DFT results

- wurtzite GaN (space group P63mc), In on Ga's site next to interstitial Be, charge +2, Cs symmetry: PBEsol at r2SCAN's lattice mean distance from Be to 3 N neighbours (for the defect's Be) 1.669 Å